DFT results

With DFT (r2SCAN), we obtain for Mg2HgZnS4 [I-42m] a computed minimum direct energy gap of 2.186 eV.